DFT results

bare α-Al2O3(0001), reaction AlCl3(PMe3)* + PMe3(g) → AlCl3(PMe3)2* at a top Al atom (originally bonded to 3 O), 1.37 nm² cell by rev-vdW-DF2//r²SCAN+rVV10 (remark: not checked against measurements; a state may be metastable) -> ΔE_uptake of the ligand -0.16 eV
(-111)-oriented β-ZrF₄ surface, reaction ZrCl* + F* + SiCl4(g) → ZrCl2* + SiFCl3(g) at a top Zr atom (originally bonded to 6 F), A = 1.80 nm² per surface cell by HSE06-D3(BJ)//r²SCAN+rVV10 (remark: not checked against measurements) -> ΔE_uptake of the ligand -0.08 eV
amorphous HfO₂ with 6.7 F/nm², reaction Hf* + F* + SiBr4(g) → HfBr* + SiFBr3(g) at a top Hf atom (originally bonded to 5 F and 1 O), A = 1.19 nm² per surface cell by ωB97M-V//r²SCAN+rVV10 (remark: not checked against measurements; one patch of a glass that a learned potential made; the surface is metastable, as it has a lower form) -> ΔE_uptake of the ligand -0.43 eV
5-coordinate surface site on α-AlF₃(01-12), reaction Al* + F* + HI(g) → AlI* + HF(g) at a top Al atom (originally bonded to 5 F), A = 1.92 nm² per surface cell by HSE06-D3(BJ)//r²SCAN+rVV10 (remark: not checked against measurements; a state may be metastable) -> ΔE_uptake of the ligand 0.95 eV